DFT results

D019 Ti3Sn (+1.5% uniaxial deformation along [0001]) was studied in GGA-PBEsol, where its strain energy per atom equals 1.825 meV/atom and its applied uniaxial stress (σ > 0 for tension) equals 2.872 GPa.
Zn2LaBiO6 (space group R-3, No. 148) (shear strain of +5.4% between the [11-20] and [1-100] directions) was studied in GGA-PBEsol, where its strain energy per atom equals 7.286 meV/atom and its shearing stress (τ) equals 3.039 GPa.
Y2Ni6AlTl3 (space group C2/m, No. 12) (+1% (100) biaxial strain) was studied in PET-OMat-S (machine-learned potential), where its strain energy per atom equals 1.390 meV/atom and its mean in-plane stress (negative in compression) equals 1.254 GPa.
Ge4Si7C (space group P3m1, No. 156) (-1.5% (0001) biaxial strain) was studied in DFT-LDA, where its strain energy per atom equals 5.581 meV/atom and its mean in-plane stress (negative in compression) equals -3.199 GPa.